r²SCAN+rVV10 run on P212121 BaSiO3(001) on I-42d CuGaTe2(110) finished: work of separation = 0.38 J/m², shortest distance across = 1.92 Å, interface dipole = -1.61 eV
r²SCAN+rVV10 run on monolayer α-In2Se3 (tetrahedral In down) on Au(100) finished: unrelaxed work of separation = 0.553 J/m², spacing = 2.735 Å, work function of the contact = 5.143 eV, change of vacuum level on adding the sheet = 0.613 eV
r²SCAN+rVV10 run on I4_1/amd Sn(100)/Pm-3m SrTiO3(100) stack (remark: this method failed a lab check: work of separation) finished: work of separation = 0.60 J/m²
r²SCAN+rVV10 run on Pm-3m TmIn3(100)/P2_12_12_1 ZnO2H2(101) stack finished: shortest distance across = 2.15 Å, interface dipole = 0.20 eV
r²SCAN+rVV10 run on Cmcm CaAg(010) on P21/c As2Se3(010) (remark: this method failed a lab check: work of separation) finished: work of separation = 1.48 J/m²
r²SCAN+rVV10 run on Fm-3m ThP(100)/R-3c InF3(11-20) stack (remark: this method failed a lab check: work of separation) finished: work of separation = 1.94 J/m²
r²SCAN+rVV10 run on Mo2C(101) covered by CoAl(110) finished: spacing = 1.81 Å
HSE06 + SOC run on junction between Cd0.75Mg0.25Se0.6875Te0.3125 and GaSb on GaSb(110) finished: hole barrier from the first layer into the second = -1.231 eV, calculated first layer's gap = 1.529 eV, calculated second layer's gap = 0.593 eV
r2SCAN run on interface between largely disordered PtTl and amorphous Al2O3, with 2 interfacial O atoms per nm² (remark: a learned potential made the glass; this method failed its lab check) finished: effective work function = 5.212 eV
r²SCAN+rVV10 with HSE06 band edges run on Cmcm InVO4(010) contacted by P6_3/mmc Zr(0001) (remark: this method failed a lab check: a barrier's change between two metals on one substrate) finished: electron barrier = 1.28 eV, hole barrier = 3.37 eV
r²SCAN+rVV10 with HSE06 band edges run on P-4m2 AlInP2(100) [zincblende (110)] contacted by Fm-3m Fe3Al(110) (remark: this method failed a lab check: a barrier's change between two metals on one substrate) finished: electron barrier = 0.71 eV, hole barrier = 1.48 eV
r²SCAN+rVV10 run on LiGaO2(100) covered by Pt(111) finished: spacing = 2.11 Å
r²SCAN with hybrid band edges run on amorphous Y0.7Pr0.3O1.5/MoS2 monolayer heterojunction (remark: a learned potential made the glass; this method failed its lab check; 4f levels left out) finished: electron barrier = 3.419 eV, hole barrier = -0.062 eV
r2SCAN run on Hf3Rh5 on 4H-SiC(0001) finished: interface energy = 1.35 J/m²
r²SCAN with HSE06 band edges run on PtSn2 on N-terminated diamond(110) (remark: this method failed its lab check) finished: electron barrier = 1.75 eV, hole barrier = 3.54 eV
r²SCAN+rVV10 run on Pnma SrCaGe(001)/P4_12_12 SiO2(101) stack finished: shortest distance across = 2.27 Å, interface dipole = -3.37 eV